Calculated properties

Calculations on Rb2PdC2 (P-3m1) (-1.5% (0001) biaxial strain) with PBE yield a minimum optical phonon frequency ω_min at the Γ point (imaginary modes negative) of 40.03 1/cm, a direction-averaged optical dielectric constant of 5.012 and a direction-averaged n(0) of 2.239.